Within r²SCAN with semicore states, an O atom (bonded to 1 Ga and 2 Zn at 1.86 to 2.06 Å) in amorphous InGaZnO4 (defect-free, quenched sample 4) (remark: such values missed their lab check; a learned potential made the glass) is found to have a C_Q (e²qQ/h) of ¹⁷O of 3.31 MHz.